With r2SCAN, we obtain for Sr3Cu3Zn in Imm2 a magnetization M of 0.0 Bohr magnetons per atom.
Calculations on Sr2MgGa3 in Cm with r2SCAN yield a magnetization M of 0.0 Bohr magnetons per atom.
With r2SCAN, we obtain for orthorhombic ZrP2O7 in Pnnm a magnetization M of 0.0 Bohr magnetons per atom.
Calculations on C11b NbSi2 with r2SCAN yield a magnetization M of 0.0 Bohr magnetons per atom.
With r2SCAN, we obtain for cubic Ti2ReIn in Fm-3m a magnetization M of 0.0 Bohr magnetons per atom.
Calculations on rhombohedral Cs2BaP2O6 in R-3m with r2SCAN+rVV10 yield a magnetization M of 0.0 Bohr magnetons per atom.
With r2SCAN, we obtain for monoclinic Cs2Te5 in C2/m a magnetization M of 0.0 Bohr magnetons per atom.
With r2SCAN+rVV10, we obtain for LaNd2Ir in Pnma (remark: 4f moments left out; the magnetic order is undecided) a magnetization M of 0.1 Bohr magnetons per atom.
Calculations on trigonal YAlTeO6 in P312 with r2SCAN yield a magnetization M of 0.0 Bohr magnetons per atom.
With r2SCAN, we obtain for sodalite-type Cd4Al6O12Te a magnetization M of 0.0 Bohr magnetons per atom.
With r2SCAN, we obtain for YMg3V4O12 in P1 a magnetization M of 0.1 Bohr magnetons per atom.
With r2SCAN, we obtain for tetragonal ThRuSiN in P4/nmm a magnetization M of 0.0 Bohr magnetons per atom.